Simulation summary

EtOH adsorbed on Ru(0001), with a full layer of H in fcc hollows, coverage 0.99 per nm², intact
functional: r2SCAN+rVV10
shortest non-bonded adsorbate O to surface Ru distance: 3.16 angstrom